* Sn(CH3)4 + GeH4 → SnH(CH3)3 + GeH3CH3 TS (ligand exchange, gas phase), singlet pathway: ωB97X-D3(BJ) Sn-C distance (breaking bond) 2.61 angstrom, Sn-C Mayer bond order (breaking bond) 0.36, Ge-H distance (breaking bond) 1.68 angstrom, Ge-H Mayer bond order (breaking bond) 0.50, Sn-H distance (forming bond) 1.90 angstrom, MBO(Sn···H) for the bond being formed 0.38
* bare Cu2O(111), Si atom (in C3H9Si; bonded to 3 C, and to O of the surface) of reacted SiHMe3 (split into C3H9Si (on O) and OH (with O from the slab, with no bond to the surface)), coverage 0.81 per nm²: HSE06 ΔSCF on r²SCAN+rVV10 geometries (remark: its lab check passed, but had no case like this; another termination may be more stable; the surface is metastable, as it has a lower form; includes a rearrangement of the slab; other products may be lower) Si 2p3/2 binding energy (referenced to the vacuum level of the adsorbate-free surface, calibrated to one measured line) 106.56 eV
* Rh [Fm-3m], dissolved Y: optB86b-vdW on r²SCAN geometries (remark: the same calculation in r2SCAN missed its lab check on differences between solutes) equilibrium vacancy-mechanism diffusion activation energy Q, measured from its lowest-energy site 3.34 eV
* amorphous SiO2 with 4.1 OH/nm², band of the Si-O stretch of OH bonded to Si (the lower in wavenumber of 2 such; one mode per cell) at the reacting site before the step O-H* + O-Hf(NEtMe)3* → (O)2Hf(NEtMe)2* + HNEtMe (earlier: Hf(NEtMe)4 binds at O-H and loses NEtMe as HNEtMe), in-plane cell area of 1.5 nm²: rev-vdW-DF2 (remark: not checked against measurements; one small patch, and a learned potential made the glass; less sure, as it couples to atoms that were held) infrared band strength per cell for out-of-plane polarisation 7.3 km/mol
* GaAs [F-43m, no. 216], Ga-site Fe impurity at the Lomer edge dislocation with As core, Burgers vector 1/2⟨110⟩, line along ⟨110⟩, glide plane (001), core structure: 5/7 ring, one defect per 16.0 Å of line: r2SCAN (remark: the crystal between the cell's cores is strongly sheared) shortest interatomic distance to Fe at the core in charge state -1 2.50 angstrom, Löwdin Q(Fe), core site, charge state -1 0.99 e, Hirshfeld magnetic moment of Fe at the dislocation core in charge state -1 3.48 μ_B, separation between the most favourable binding site and the centre of the dislocation core in charge state -1 3.2 angstrom, excess Voronoi volume, in the undecorated dislocation core, of the lowest-energy site for defect charge -1 18.9 %
* (100)-oriented LiF surface, ligand transfer F* + Ga(CH3)3 → CH3* + GaF(CH3)2, which hands CH3 to a top Li atom (originally bonded to 5 F), surface area of 1.18 nm² per cell: r²SCAN+rVV10 (remark: the ligand ends on another atom) r(C-Li) in the product, atoms meant to bond 4.57 angstrom
* amorphous 1:3:2 indium-gallium-zinc oxide, O atom (bonded to 1 Ga and 4 Zn; to 4 Zn without the defect; 2.89 Å from the defect) at interstitial H (charge -1; as H on metal; nearest metals In at 1.9 Å, Ga at 1.9 Å, Zn at 2.0 Å, Ga at 3.1 Å and Ga at 3.3 Å): LAK on r²SCAN geometries (remark: such values missed their lab check; a learned potential made the glass; usually not the lowest form at this charge; the sign means little, as η is near 1) C_Q (e²qQ/h) of ¹⁷O -2.00 MHz
* non-crystalline Ga-Zn oxide of metal composition Ga:Zn = 1:5, O atom (bonded to 4 Zn at 1.95 to 1.99 Å), quenched structure 4, no defects: HSE06 on r²SCAN geometries (remark: such values missed their lab check; a learned potential made the glass) C_Q (e²qQ/h) of ¹⁷O 1.21 MHz
* diffusion of the Si self-interstitial along the (112)[1-10] symmetric tilt grain boundary in C11b WSi2: PBEsol (remark: not checked against measurements) migration barrier in the easiest direction minus the bulk's, plus the segregation energy -3.75 eV
* GeS2 glass, reaction S-S + H2 → S-H + H-S of one molecule with one S-S bond, at one 2.06 Å bond picked for a low transition state, for a low product and as typical, with the attacked S bonded to 1 S and 1 Ge, and the leaving S to 1 S and 1 Ge at an angle of 101° to the bond: r²SCAN on r²SCAN+rVV10 geometries (remark: the same calculation in r2SCAN+rVV10 missed its lab check on reaction energies; a learned potential made the glass) ΔE_r with respect to the isolated gas molecule and the empty glass host (exothermic if < 0) -1.12 eV
* gas-phase reaction SiF3(O2CH) → SiF3 + O2CH: CCSD(T)//PBE0-D3(BJ) (remark: not checked against measurements; a large T1 diagnostic; the program warned about an electronic state) enthalpy of bond dissociation at 298 K 535.4 kJ/mol
* W(110)-(2×1) with 0.5 ML of O in threefold hollow sites, surface W atom (bonded to O and 10 W, and to Cl of the adsorbate; 1.2 Å below the adsorbate-free surface's top heavy atom; one of 2 alike) beside reacted SiMe3Cl (split into C3H9Si (on O) and Cl (on W)), coverage = 0.88/nm2: RPBE ΔSCF on r²SCAN+rVV10 geometries (remark: its lab check passed, but had no case like this; other products may be lower) W 4f7/2 binding energy (referenced to the Fermi level, calibrated to one measured line) 31.54 eV, XPS chemical shift of W 4f7/2 from the substrate component 0.15 eV
* gas-phase ion-pair formation e⁻ + MnCp(CO)2(N2) → MnCp(CO)2⁻ + N2⁺ + e⁻: B2GP-PLYP-D3(BJ)//ωB97X-D3(BJ) (remark: not checked against measurements; the double hybrid and the other functionals disagree; spin-contaminated) thermodynamic threshold energy at 0 K 16.47 eV
* K atom dissolved interstitially in amorphous Ta4N5, initial guess: largest voids, structure relaxed, mean across sites: PBEsol on r²SCAN geometries (remark: the same calculation in r2SCAN missed its lab check; a learned potential made the glass; an estimate, as the glass settled further at some sites; single hops understate the barrier to diffusion) solution energy at the easiest hop's saddle against bulk K 4.22 eV
* ZnO, Sn_Zn-v_Zn, lowest-energy configuration for each charge state: HSE06 (remark: it may have changed its form; not checked against measurements) thermodynamic transition level ε(+1/0) relative to the valence band maximum at a hydrostatic volumetric strain of -1.5% 0.481 eV
* TaN [Fm-3m, no. 225], chlorine atoms randomly occupying nitrogen lattice sites, 12.0 defects per 100 lattice sites, i.e. 24% of the N sublattice, static lattice, directionally averaged: LDA + Kubo-Greenwood on PBEsol geometries (remark: the perfect host distorts too; part may come from the host's own distortion; the lattice partly rebuilt itself on relaxing; a cell changed shape, which a film might not allow; not fully relaxed) residual electrical resistivity 250 uOhm cm, ρ_res/c (c = defect concentration) 21 μΩ cm per % of sites
* cubic Y2O3, Ge_Y-Ge_Y, charge +2, on the Y site with 6 O at 2.25 to 2.33 Å, atom: O with 1 Ge at 1.79 Å and 2 Y at 2.40 to 2.42 Å, 1.8 Å from the defect: r²SCAN ΔSCF (remark: such values missed their lab check) ΔBE(O 1s) vs. defect-free bulk 1.13 eV, initial-state term of ΔE_B(O 1s) (defective minus perfect crystal) 1.11 eV, screening contribution to the O 1s binding-energy shift with respect to the pristine crystal 0.02 eV
* aqueous conversion of [Hf(C2O4)2(OH)(H2O)2]⁻ (pentagonal bipyramidal, singlet, ligand bound by 4 carboxyl O) to [Hf(C2O4)2(OH)(H2O)]⁻ (octahedral, singlet, ligand bound by 4 carboxyl O), balanced by liquid water; ligand, in any protonation state: oxalate: ωB97M-V/SMD//B3LYP-D4 with no outer waters (remark: not checked against measurements) ΔG⦵ at 25 °C 21.9 kJ/mol
* the reaction CH3OH* → CH3* + OH* on Mo(321) precovered with 2.7 CH2CHCH2 per nm², 1.11 nm² cell: RPBE//rev-vdW-DF2 (remark: not checked against measurements) energy of reaction with all species adsorbed separately -1.48 eV
* AlNi [Pm-3m, no. 221], Os_Ni: r2SCAN Bader charge on Os -3.78 e, Os magnetic moment 0 μ_B, defect relaxation volume 4.5 Å3, minimum Os-Al distance 2.52 angstrom, minimum Os-Ni distance 2.86 angstrom
* gas-phase dissociation Mo(vtms)(CO)4 → Mo(vtms)(CO)3 + CO, vtms: vinyltrimethylsilane: PBE0-D3(BJ)//ωB97X-D3(BJ) (remark: not checked against measurements; a structure keeps a stray imaginary mode) 0 K bond dissociation energy 1.36 eV
* the aqueous cleavage of the Si-Si bond of Si(OH)3-Si(SiH3)3 (a cluster model of silicon) by HF2⁻, 3 further explicit waters, etchant at 1 mol/L, associative path: PBE0-D3(BJ)/SMD//B3LYP-D4 (remark: this method missed its lab check) free energy of the product complex with respect to the isolated reactants at 25 °C -75.1 kJ/mol
* N diffusion along the coincidence-site-lattice interface between Rh(111) and O-terminated α-quartz SiO2(0001), surface cell ratio 13:4, misorientation 13.9°, ε1 = -1.5% and ε2 = -1.5% in SiO2: r2SCAN (remark: this method missed its lab check; an idealized interface) substitutional N energy relative to the most stable N site there 0.53 eV
* hydroxylated hexagonal La2O3(0001) (10.0 OH/nm²), surface O atom (bonded to 5 La; 3.3 Å below the adsorbate-free surface's top heavy atom) beside reacted F2 (split into 2 × F (on La)), coverage = 0.83/nm2: PBEsol ΔSCF on r²SCAN+rVV10 geometries (remark: its lab check passed, but had no case like this; one of several forms of this termination; the surface is metastable, as it has a lower form; the substrate's O line converged slowly; other products may be lower; a little less sure, as it converged slowly) XPS chemical shift of O 1s from the substrate component -0.25 eV
* pristine p(2×2)-reconstructed Si(100) with buckled dimers, N atom (bonded to 2 C and Ta, and to Si of the surface; N-C 1.48 Å, N-Ta 2.47 Å, N-surface Si 1.89 Å) of intact adsorbed Ta(NMe2)5, coverage = 0.85/nm2: PBEsol ΔSCF on r²SCAN+rVV10 geometries (remark: not checked against measurements; partly dissociated, with a bond stretched by over 18%; at best metastable, as a reacted form is lower) shift of the N 1s binding energy relative to N bonded to 2 C and Ta in gaseous Ta(NMe2)5, mean over 5 alike atoms 1.64 eV
* m-ZrO2(-111) (bare, then O exchanged for 2 F, 0.8/nm²), recoil ejection of F from the surface, 1.33 nm² slab at 0 K, F launched along the outward normal from 0.18 Å below the top atom, 2 bonds to substrate Zr: r2SCAN mean length of its F–Zr bonds with the surface prior to the kick 2.17 angstrom, QTAIM charge of the kicked F atom prior to the kick -0.78 e, average Bader charge on the bonded Zr neighbours prior to recoil 2.68 e
* aqueous hydrolysis of the Si–N bond in the silicon nitride cluster model Si(NHSiH3)2F–NHSiH3, assisted by acetic acid, with 3 extra explicit water molecules and 1 M etchant, via an associative route other than the lowest route identified: r²SCAN-D4/SMD//B3LYP-D4 (remark: this method missed its lab check; ωB97M-V's Si-N barriers are far below those from measured etch rates) free energy of activation ΔG_act (25 °C, max. rise from reactants or any prior minimum) 49.2 kJ/mol
* polar orthorhombic HfO2 [Pca21, no. 29], Lu_Hf, charge +1, spin 1, about C1 symmetry, nucleus: Hf with 7 O at 2.02 to 2.18 Å, 3.13 Å from the atom with the most spin: r²SCAN on HSE06 geometries (remark: a lower, rearranged state exists; the electron may be partly the host's own) N↑ − N↓ in the atom's Voronoi cell -0.021 electrons
* Ru(PF3)5 on CO/Ru(0001) at a precoverage of 5.7 CO/nm², in-plane cell area 1.59 nm²: rev-vdW-DF2 total net Bader charge summed over the adsorbate atoms -0.02 e, change in surface work function after adsorption -0.35 eV, highest harmonic vibrational frequency of the adsorbate 907 cm⁻¹
* C [Fd-3m], Si on C's site next to interstitial C, charge +1, spin 1/2, about Cs symmetry, nucleus: Si with 4 C at 1.74 to 1.78 Å, part of the defect, 2.33 Å from the atom with the most spin: r²SCAN on HSE06 geometries (remark: the isotropic part lacks core polarization) isotropic HFCC of ²⁹Si 2.94 MHz, ²⁹Si anisotropic hyperfine parameter b (with A∥ = a + 2b) -1.56 MHz
* rutile SnO2 [P42/mnm], Al on Sn's site next to Zn on Sn's site, in its lowest form at each charge: r2SCAN (remark: the supercell may bias an open shell's anisotropy; not checked against measurements) dE_f/dε_∥ ((001) biaxial strain, tension positive, charge state -2, E_F = E_VBM) 28 meV/%, slope of defect formation energy vs. tensile strain, uniaxial stress along [100], charge -2, Fermi level at the valence band edge 6 meV/%
* gas-phase dissociation Si(GeH3)(NMe2)3 → Si(NMe2)3 + GeH3: ωB97M-V//ωB97X-D3(BJ) (remark: not checked against measurements) 0 K bond dissociation energy 3.25 eV